Calculated properties

LDA gives Hf2S (dihafnium sulfide) (space group No. 194) (uniaxial strain ∥ [1-100]: -2.4%) (remark: doubtful) a density of states within about 0.2 eV of the Fermi level of 0.504 states/eV per atom.
HSE06 predicts that the hafnium manganese rhodium germanide HfMnRhGe (space group No. 216) has a Poisson's ratio (Hill average) of 0.274, a longitudinal speed of sound in a polycrystal of 5.469 km/s, a transverse speed of sound in a polycrystal of 3.050 km/s and an elastic Debye temperature of 415.4 K.
GFN1-xTB (tight binding) gives PbTi3O7 (space group P21/m) (+1.5% uniaxial strain along [010]) a volume of 10.7 Å³/atom.
HSE06 gives CuMgSTe (space group No. 123) (at a pressure of 3 GPa) a volume of 19.1 Å³/atom.